Q: What does HSE06 ΔSCF on r²SCAN+rVV10 geometries give for a surface Hf atom (bonded to 5 O, and to C of the adsorbate; 1.6 Å below the adsorbate-free surface's top heavy atom) beside intact adsorbed C2H2 on hydroxylated m-HfO2(-111) with terminal and bridging OH coverages of 2.3 and 2.3 nm⁻² (coverage 0.76 per nm²) (remark: its lab check passed, but had no case like this; a bond of the surface opens; less sure for a transition metal in a compound)?
A: The EB(Hf 4f7/2) − EB(substrate Hf 4f7/2) is -0.23 eV.